formula & space group & system & functional & remark & total magnetic moment per atom [μB per atom] \\
\hline
1T-NiLi$_{2}$O$_{2}$ & - & (0001) facet, 9.9-Å-thick slab & HSE12s & - & 0.40 \\
Pt$_{7}$MnGe$_{2}$ & I4/mmm & (100) facet, 3.9-Å-thick slab & r2SCAN & - & 0.49 \\
CuGd & Pm$\bar{3}$m & (110) facet, 9.7-Å-thick slab & optPBE-vdW & - & 3.58 \\
FeCa$_{4}$O$_{5}$ & I4/m & (001) facet, 9.4-Å-thick slab & r2SCAN+rVV10 & - & 0.40 \\
L12 Pd$_{3}$V & - & (111) facet, 6.6-Å-thick slab & BEEF-vdW & - & 0.45 \\
ScCr2Te4 & C2/m & - & HSE06 & - & 1.00 \\
TiAuAl & - & (11-20) film, about 11 Å thick, with Ga for the outermost Al & HSE06 & - & 0.34 \\
V$_{2}$CS & R$\bar{3}$m & (11$\bar{2}$0) facet, 6.1-Å-thick slab & PBEsol & - & 0.23 \\
MnFeNi2 & R3m & (11-20) surface, 3.7 Å film & PBEsol & - & 1.89 \\
Co$_{5}$Ru$_{2}$ & R$\bar{3}$m & (10$\bar{1}$1) facet, 11.0-Å-thick slab & r2SCAN+rVV10 & - & 1.38 \\
Mn2Hg5 & P4/mbm & (100) surface, 9.7 Å film & r2SCAN+rVV10 & - & 1.20 \\
CoNi2Cu & P4/mmm & (110) surface, 5.2 Å film & HSE06 & doubtful: the cells may be in different spin or electronic states, so their differences needn't come from the stated change & 0.96 \\